{"compound": "monoclinic SrZrGe₂O₇", "space_group": "C2", "method": "r²SCAN50", "calculated smallest direct gap [eV]": 9.254}
{"compound": "monoclinic RbAgAu₂Se₂", "space_group": "C2/m", "method": "HISS", "calculated smallest direct gap [eV]": 2.853}
{"compound": "monoclinic CuHg₂ScTe₄", "space_group": "Cm", "method": "HSE06", "calculated smallest direct gap [eV]": 1.111}
{"compound": "monoclinic Mg₆SeSTe₄", "space_group": "C2/m", "method": "HSE06", "calculated smallest direct gap [eV]": 1.182}
{"compound": "rhombohedral BaGa₂H₆", "space_group": "R3m", "method": "r²SCAN+rVV10", "calculated smallest direct gap [eV]": 3.047}
{"compound": "hexagonal Y₃CuSnS₇", "space_group": "P6₃", "method": "LDA", "calculated smallest direct gap [eV]": 1.522}
{"compound": "tetragonal LiCa₂NTe", "space_group": "P4/mmm", "method": "HSE06", "calculated smallest direct gap [eV]": 1.339}
{"compound": "BaBiO2I", "space_group": "I4mm", "method": "HSE06", "calculated smallest direct gap [eV]": 3.109}
{"compound": "monoclinic Cu₄Hg₂SiGeS₈", "space_group": "Pm", "method": "HISS", "calculated smallest direct gap [eV]": 2.060, "hole mass (harmonic mean over directions) [m_e]": 0.571}
{"compound": "orthorhombic GeSi₇", "space_group": "Pmm2", "method": "HSE06", "calculated smallest direct gap [eV]": 1.286}
{"compound": "orthorhombic HgZn₄Se₄Te", "space_group": "Imm2", "method": "PBEsol", "calculated smallest direct gap [eV]": 0.243}
{"compound": "BiTeF", "space_group": "P63mc", "system": "+1% biaxial strain in the (0001) plane", "method": "AM05", "calculated smallest direct gap [eV]": 1.391}
{"compound": "trigonal MgZn₅O₆", "space_group": "P-3m1", "system": "ε_[0001] = +0.5%, uniaxial", "method": "HSE06", "calculated smallest direct gap [eV]": 3.118}
{"compound": "HgMg3Se3Te", "space_group": "P3m1", "method": "PBEsol+D3", "calculated smallest direct gap [eV]": 0.835}
{"compound": "PdSe2Br2Cl4", "space_group": "P-1", "system": "at 2 GPa", "method": "HISS+SOC", "calculated smallest direct gap [eV]": 3.379}
{"compound": "rhombohedral Ba₂STe", "space_group": "R-3m", "system": "keeping the Pb₂STe lattice", "method": "LDA", "calculated smallest direct gap [eV]": 1.004}